Ti2CuPtGa2 (space group P-6m2) by PBEsol (remark: without LO-TO splitting) => highest zone-center phonon frequency 304 cm-1